Simulation summary

When a neutral missing Se atom (VSe) (site 1 of 6) in ordered HfS0.4Se1.2Te0.4 in No. 156 (45-atom supercell, referenced to the pure elements) is calculated with SevenNet-0 (machine-learned potential) (remark: doubtful: it includes the strain energy of another functional's geometry), the ΔE_f is 2.9 eV.

We ran TM on a neutral Li interstitial in Ag3PtF7 in Cm (33-atom cell) and found that its theoretical largest energy gap near the Fermi level is 0.782 eV and its theoretical electronic gap between occupied and empty levels is 0.000 eV.

When the (11-20) surface of hafnium nitride Hf3N in No. 167 (11.0-Å-thick slab) is calculated with r2SCAN, the mean distance to the closest neighbouring atom is 2.197 Å, the vertical distance between the film's topmost and bottommost nuclei is 9.810 Å and the minimum atomic pair distance r_min is 2.112 Å.

When ZnSnSbBi(11-20) surface in No. 160 (4.5-Å-thick slab) is calculated with EV93, the electron affinity is 3.6 eV.